First-principles data

[r²SCAN] Hf4Se5Te3 (space group Cm), Cm order with 50% unlike pairs (remark: doubtful: it includes the strain energy of another functional's geometry): energy per atom referenced to the Cm-ordered phase with 33% unlike pairs = -2.067 meV atom⁻¹
[GGA-PBE] orthorhombic GeSn5 (space group F222), (001) plane strained biaxially by -1%: N(E) within ~0.2 eV of EF = 0.429 states/eV per atom
[revPBE] orthorhombic As2CdGe (space group Amm2): N(E) within ~0.4 eV of EF = 0.272 states/eV per atom
[GGA-PBEsol] cubic AlHO2 (space group Pa-3), initial structure: P213: ΔE relative to Pa-3 = 0.02 meV atom⁻¹
[bond-order (force field)] zincblende CdSe, (001) plane strained biaxially by -1%: lowest ω_opt(Γ) (< 0 if imaginary) = 228.6 cm-1
[r²SCAN] KMnTiO4 (space group Pmc21): net magnetization = 0.57 Bohr magnetons per atom
[r²SCAN] cubic GeHfO6Sr2 (space group Fm-3m) (remark: without LO-TO splitting): top zone-centre optical mode = 850 cm-1
[r2SCAN+rVV10] orthorhombic Se6TaTe2W3 (space group Pmm2) (remark: doubtful: it includes the strain energy of another functional's geometry): E_form = -0.52 eV atom⁻¹